Calculated properties

With PBEsol ΔSCF on r²SCAN+rVV10 geometries, we obtain for a surface Cu atom (bonded to H and 9 Cu, and to Si of the adsorbate; 0.1 Å above the adsorbate-free surface's top heavy atom; one of 2 alike) beside intact adsorbed SiH2Cl2 on clean Cu(111) (adsorbed at an areal density of 1.14/nm²) (remark: its lab check passed, but had no case like this) a Cu 2p3/2 core-level binding energy relative to EF (calibrated against one experimental peak) of 933.44 eV and a Cu 2p3/2 core-level shift with respect to the substrate line of 0.63 eV.